Q: What does DFT-r2SCAN give for YTa2Al4 (I4/mmm)?
A: The λ⟨ω²⟩ (r2SCAN) is 155 meV² and the ω$_{log}$ is 19.0 meV.

Task: estimate the DD-r2SCANH with spin-orbit coupling result for Bi2MgTiO6 (P21/c).
Answer: E$_{g}$^dir − E$_{g}$ (DD-r2SCANH) 0.23 eV

Q: What does ensemble Monte Carlo (on r2SCAN's valleys corrected by HSE06) give for GaSiTe$_{3}$ (P$\bar{3}$1m, trigonal) (remark: with couplings borrowed from higher states)?
A: The electron drift velocity v$_{d}$ at E = 100 kV/cm is 0.51 10⁷ cm/s.

Q: What does DFT-r2SCAN give for the Sc$_{6}$SbSe$_{4}$(131) surface (C2/m, monoclinic)?
A: The vacuum work function is 3.12 eV.